First-principles data

thermal ALD of TiSi2 on Si-terminated C54-TiSi2(111) from Ti(CH3CH(CH3)O)4, then SiH4, then H2, doses: 10 Pa for 2 s then 100 Pa for 10 s then 100 Pa for 10 s, with 5 s purges | a mean-field microkinetic model on RPBE//rev-vdW-DF2 (worse than guessing on published processes) (remark: this model missed its lab check; the model has no sink for the precursor's carbon, so any that stays limits growth; saturation is unsure, as dense layers rebuild the surface; no growth of TiSi2; that may be false, as this functional puts deposition too far uphill) | net growth per cycle of silicon at a deposition temperature of 400 °C 0.00 atoms/nm² | net growth per cycle of titanium at a deposition temperature of 400 °C 0.00 atoms/nm²